First-principles data

At the DFT (PBEsol) level, Sc$_{2}$InN$_{3}$ (#164) shows a density ρ of 5.860 g/cc, a mean nearest-neighbour distance of 2.250 Å, a lattice parameter a of 3.222 Å, a c lattice constant of 7.779 Å and an avg. NN distance at the In site (6 neighbors) of 2.310 Å.